We ran HSE on a defect pair of a substitutional S atom and interstitial O in c-elemental silicon (charge +1, spin 1/2, about C1 symmetry, nucleus: S with 3 Si at 2.26 to 2.36 Å, part of the defect, 2.93 Å from the atom with the most spin) (remark: the isotropic part lacks core polarization) and found that its principal ³³S hyperfine value (smallest in size) is 131 MHz, its principal ³³S hyperfine value (middle in size) is 132 MHz and its principal ³³S hyperfine value (largest in size) is 136 MHz.